| formula | symmetry | functional | result |
|---|---|---|---|
| CaMnCuGe2 | I-4m2 | DFT (PBE) | D_calc 5.53 g/cc; decomposition energy ΔE_d (compound minus competing phases) 25 meV per atom; crystal binding energy relative to isolated atoms 3.69 eV per atom; DOS(E_F) 0.52 per eV per atom |
| Cs2HgInBr6 | Fm-3m | DFT (r2SCAN) | D_calc 4.91 g/cc; decomposition energy ΔE_d (compound minus competing phases) 45 meV per atom; crystal binding energy relative to isolated atoms 2.55 eV per atom; DOS(E_F) 0.12 per eV per atom |
| YNiIn2 | Cmcm | DFT (r2SCAN) | D_calc 7.61 g/cc; decomposition energy ΔE_d (compound minus competing phases) -38 meV per atom; crystal binding energy relative to isolated atoms 3.93 eV per atom; DOS(E_F) 0.41 per eV per atom |
| Lu2VRe2Si4 | P21/c | DFT (PBE) | D_calc 10.35 g/cc; decomposition energy ΔE_d (compound minus competing phases) -27 meV per atom; crystal binding energy relative to isolated atoms 5.91 eV per atom; DOS(E_F) 0.59 per eV per atom |
| Cs2CaCl4 | I4/mmm | DFT (PBE) | D_calc 2.88 g/cc; decomposition energy ΔE_d (compound minus competing phases) -2 meV per atom; crystal binding energy relative to isolated atoms 3.54 eV per atom |
| UNCl3 | Cmcm | r²SCAN+rVV10 | D_calc 4.91 g/cc; decomposition energy ΔE_d (compound minus competing phases) 232 meV per atom; crystal binding energy relative to isolated atoms 4.62 eV per atom |
| PtCOCl2 | P-4 | r²SCAN+D4 | D_calc 4.35 g/cc; decomposition energy ΔE_d (compound minus competing phases) 59 meV per atom |
| Cs4SrCdSe4 | I222 | r²SCAN+rVV10 | D_calc 4.31 g/cc; decomposition energy ΔE_d (compound minus competing phases) 64 meV per atom; crystal binding energy relative to isolated atoms 3.15 eV per atom |